Sc3Pd4Ag (R-3m), Ni substituting for Pd (next to 3 Ag, 6 Pd and 5 Sc), 1 in 16 | DFT-HSE06 | density of states within about 0.4 eV of the Fermi level: 0.466 states/eV per atom
Cu₅Si₂S₇ (P1) | DFT-r2SCAN | density of states within about 0.4 eV of the Fermi level: 0.432 states/eV per atom
B2 RuAl | DFT-r2SCAN | density of states within about 0.4 eV of the Fermi level: 0.728 states/eV per atom
NpSi₃ (P4/mmm) | DFT (LDA) | density of states within about 0.4 eV of the Fermi level: 1.184 states/eV per atom | largest spin moment on one atom: 1.996 μB